Calculated properties

With RPBE + transition-state theory with r²SCAN vibrations, we obtain for tetragonal moly disilicide (MoSi2) (space group I4/mmm, No. 139) (Mo-rich by 0.2 at.%) (remark: the same calculation in r2SCAN missed its lab check on diffusion in compounds; may not be converged with the cell's size; a lower path may exist) a Arrhenius activation energy at 300 °C of the net-transport (not tracer) diffusivity of Si (in the basal plane) of 1.31 eV, a log10 of the net-transport (not tracer) diffusivity of Si in cm²/s at 100 °C (in the basal plane) of -20.3, a log10 of the net-transport (not tracer) diffusivity of Si in cm²/s at 300 °C (in the basal plane) of -14.2 and a log10 of the net-transport (not tracer) diffusivity of Si in cm²/s at 400 °C (in the basal plane) of -12.5.